{"compound": "SrGeSe3", "space_group": "R32", "method": "MACE-MPA-0 (machine-learned potential)", "volume [Å³/atom]": 28.3}
{"compound": "AlGa3InN8Y3", "space_group": "#6", "system": "+2% uniaxial strain parallel to [001]", "method": "DFT-PBE", "volume [Å³/atom]": 14.6}
{"compound": "BaLaV2O6", "space_group": "P4/mmm", "method": "PBE+U", "volume [Å³/atom]": 12.6}
{"compound": "LiPtSi", "space_group": "#216", "system": "(001) plane strained biaxially by +3%", "method": "AM05", "volume [Å³/atom]": 15.7}
{"compound": "As3Nb4P5Ta4", "space_group": "#6", "system": "+1.6% uniaxial strain parallel to [100]", "method": "DFT-PBE", "volume [Å³/atom]": 16.7}
{"compound": "CoNiSi4", "space_group": "R-3m", "system": "+1% biaxial strain in the (10-10) plane", "method": "GFN1-xTB (tight binding)", "volume [Å³/atom]": 14.3}
{"compound": "MoN2Ti", "space_group": "#164", "system": "(0001) plane strained biaxially by +1.5%", "method": "DFT-PBEsol", "volume [Å³/atom]": 9.8}
{"compound": "BiPb", "space_group": "#123", "system": "(110) plane strained biaxially by -3%", "method": "PET-OMAD-S (machine-learned potential)", "volume [Å³/atom]": 29.9}